## Ba2SrTi3O9 in Pm, +2.4% biaxial strain in the (001) plane
B3LYP results
calculated electronic band gap: 3.6 eV

## TiO2 in P4_2/nmc
GGA-PBEsol results
remark: doubtful
hole effective mass mh* harmonically averaged over directions: 1.238 m_0
observed: TiO2 (anatase, I41/amd): hole mass 0.8 m_e (298 K)

## Sc4AlBN6 in P3m1
PET-OMat-S (machine-learned potential) results
remark: without LO-TO splitting
highest phonon wavenumber at q = 0 (without LO–TO splitting): 1181 cm⁻¹

## NaLiCl2 in P4/mmm
TPSS results
elastic tensor component C13: 13.45 GPa
elastic tensor component C33: 52.95 GPa
elastic tensor component C44: 15.92 GPa
Hill-averaged Poisson ratio: 0.232
vL (polycrystal): 4.925 km s⁻¹
transverse wave speed cT in a polycrystalline solid: 2.910 km s⁻¹